First-principles data

Task: estimate the DFT (r2SCAN) result for the Zn₃Mn₃O₈ (201̄) surface (space group C2/m) (outermost layer half a layer of Zn, subsurface Zn and O).
Answer: half the trace of the surface stress tensor (tensile positive) -0.4 N/m